Relaxed structures from a DFT study of Cr on Mg's site in MgO (Fm-3m)

They can include metastable forms, forms that only their symmetry keeps from distorting, and reference structures, such as a clean host or a free molecule. Many lattices were held, and may come from another functional. Learned potentials proposed many of the starting structures, and made any amorphous part.

A supercell with the defect (1 Cr, 79 Mg and 80 O atoms, net moment 4 μB), relaxed in HSE06:
160
Lattice="4.2038 8.4076 -8.4076 8.4076 8.4076 4.2038 8.4076 -8.4076 4.2038" pbc="T T T"
Mg 4.204 6.285 -6.318
O 6.305 6.305 -6.311
Mg 6.322 8.408 -6.316
O 8.399 2.111 -4.204
Mg 10.505 2.113 -4.203
O 2.102 4.204 -4.204
Mg 4.203 4.202 -4.205
O 6.303 4.207 -4.205
Mg 8.405 4.209 -4.204
O 10.5 4.219 -4.203
O 4.204 6.31 -4.213
Mg 6.304 6.307 -4.208
O 8.404 6.31 -4.204
Mg 10.506 6.311 -4.203
O 6.3 8.408 -4.212
Mg 8.407 8.408 -4.204
O 10.51 8.408 -4.202
O 8.403 10.506 -4.204
Mg 10.506 10.504 -4.203
O 10.5 12.596 -4.203
Mg 6.306 0 -2.102
O 8.398 0 -2.099
Mg 10.493 0 -2.112
O 12.611 0 -2.137
O 2.102 2.104 -2.097
Mg 4.207 2.105 -2.099
O 6.306 2.105 -2.102
Mg 8.405 2.105 -2.105
O 10.51 2.104 -2.106
Mg 12.611 2.123 -2.115
O 14.713 2.103 -2.107
O 4.205 4.208 -2.105
Mg 6.306 4.207 -2.102
O 8.407 4.208 -2.099
Mg 10.508 4.21 -2.102
O 12.611 4.219 -2.094
Mg 14.714 4.209 -2.104
O 6.306 6.31 -2.102
Mg 8.406 6.308 -2.1
O 10.507 6.31 -2.098
Mg 12.61 6.311 -2.098
O 14.712 6.308 -2.101
Mg 16.813 6.304 -2.099
Mg 6.306 8.408 -2.102
O 8.405 8.408 -2.099
Mg 10.508 8.408 -2.099
O 12.61 8.408 -2.099
Mg 14.711 8.408 -2.103
Mg 8.406 10.507 -2.1
O 10.506 10.505 -2.098
Mg 12.61 10.505 -2.098
O 14.712 10.507 -2.101
Mg 16.813 10.511 -2.099
Mg 10.508 12.605 -2.102
O 12.61 12.597 -2.094
Mg 14.714 12.607 -2.104
Mg 6.308 -2.105 -0.001
O 8.409 -2.1 -0.004
Mg 10.51 -2.102 -0.005
Cr 0 0 0
O 2.174 0 -0.001
Mg 4.225 0 0
O 6.309 0 -0.001
Mg 8.407 0 -0.004
O 10.514 0 -0.011
Mg 12.612 0 -0.005
Mg 2.106 2.114 -0.001
O 4.212 2.11 0
Mg 6.308 2.105 -0.001
O 8.409 2.1 -0.004
Mg 10.51 2.102 -0.005
O 12.611 2.098 -0.01
Mg 14.712 2.1 -0.004
Mg 4.207 4.209 0.001
O 6.308 4.207 0.001
Mg 8.409 4.202 0.001
O 10.51 4.204 0
Mg 12.61 4.205 -0.001
O 14.711 4.2 -0.001
Mg 16.812 4.199 -0.001
Mg 6.307 6.307 0.004
O 8.408 6.31 0.01
Mg 10.509 6.306 0.005
O 12.61 6.307 0.004
Mg 14.71 6.303 0.001
O 16.807 6.297 0
Mg 18.913 6.294 0.001
Mg 8.407 8.408 0.005
O 10.505 8.408 0.011
Mg 12.612 8.408 0.004
O 14.71 8.408 0.001
Mg 16.794 8.408 0
O 18.846 8.408 0.001
Mg 10.509 10.51 0.005
O 12.61 10.508 0.004
Mg 14.711 10.513 0.001
O 4.204 -4.204 2.102
Mg 6.305 -4.199 2.104
O 8.409 -4.189 2.094
Mg 10.511 -4.197 2.102
Mg 4.206 -2.103 2.099
O 6.307 -2.1 2.101
Mg 8.409 -2.097 2.098
O 10.512 -2.097 2.098
Mg 12.613 -2.1 2.1
O 4.212 0 2.106
Mg 6.308 0 2.103
O 8.409 0 2.099
Mg 10.511 0 2.098
O 12.615 0 2.099
Mg 4.206 2.103 2.099
O 6.307 2.1 2.101
Mg 8.409 2.097 2.098
O 10.512 2.097 2.098
Mg 12.613 2.1 2.1
O 14.713 2.098 2.102
O 4.204 4.204 2.102
Mg 6.305 4.199 2.104
O 8.409 4.189 2.094
Mg 10.511 4.197 2.102
O 12.612 4.199 2.099
Mg 14.713 4.2 2.102
O 16.814 4.199 2.105
O 6.306 6.305 2.107
Mg 8.408 6.285 2.115
O 10.509 6.304 2.107
Mg 12.614 6.303 2.105
O 14.713 6.303 2.102
Mg 16.812 6.303 2.099
O 18.917 6.304 2.097
O 8.408 8.408 2.137
Mg 10.526 8.408 2.112
O 12.621 8.408 2.099
O 8.408 -6.205 4.204
Mg 8.408 -4.175 4.204
O 10.519 -4.189 4.203
O 8.407 -2.093 4.204
Mg 10.513 -2.097 4.203
O 12.616 -2.098 4.204
Mg 8.408 0 4.204
O 10.509 0 4.202
Mg 12.612 0 4.204
O 14.719 0 4.212
O 8.408 2.093 4.204
Mg 10.513 2.097 4.203
O 12.615 2.098 4.204
Mg 14.715 2.101 4.208
O 16.815 2.098 4.214
Mg 8.408 4.175 4.204
O 10.519 4.189 4.203
Mg 12.614 4.199 4.204
O 14.715 4.2 4.205
Mg 16.816 4.205 4.205
O 8.408 6.205 4.204
Mg 10.514 6.294 4.203
O 12.62 6.297 4.204
O 12.603 0 6.302
Mg 14.698 0 6.316
O 14.714 2.103 6.311
Mg 16.815 2.123 6.318
